Computed values

Task: estimate the HSE06 result for the F–Si complex (F(C)–Si(C)) in 4H-SiC (4H polytype, charge 0, spin 1/2, on the quasi-cubic site of C and the quasi-cubic site of C, about C1 symmetry, nucleus: C with 4 Si at 1.86 to 1.89 Å, 4.98 Å from the atom with the most spin).
Answer: principal ¹³C hyperfine coupling constant of smallest magnitude 23.1 MHz, middle principal component of the carbon-13 HFC tensor (ordered by magnitude) 23.3 MHz, A(¹³C) principal value (largest in magnitude) 29.0 MHz and core-polarization contribution to the ¹³C isotropic hyperfine coupling constant -1.54 MHz